Simulation summary

defect complex of an oxygen vacancy and an added sulfur atom near the a-HfO$_2$/a-InGaZn$_4$O$_7$ heterointerface, 0.6 Å into the a-InGaZn$_4$O$_7$ from interface 1 by hybrid DFT (HSE06) (remark: one site in one model; the glass itself may hold the carrier; the passivant doesn't stay bonded at the defect; includes a wider rearrangement of the stack; an unsure charge correction; this method missed its lab check) -> thermodynamic transition level ε(+6/+4) relative to the valence band maximum of amorphous InGaZn$_4$O$_7$ 1.82 eV
carbon interstitial close to the amorphous Al$_2$O$_3$/amorphous InGaZn$_4$O$_7$ interface, 5.7 Å into the amorphous InGaZn4O7 from interface 2, bonded to 3 O at charge +4, bonded to 1 In + 2 O at charge +2 by HISS (remark: one site in one model; a metastable level in HSE06; includes a wider rearrangement of the stack; not converged with the cell's size; its depth differs with its charge; the same calculation in HSE06 missed its lab check) -> thermodynamic transition level ε(+3/+2) relative to the valence band maximum of amorphous InGaZn$_4$O$_7$ 1.20 eV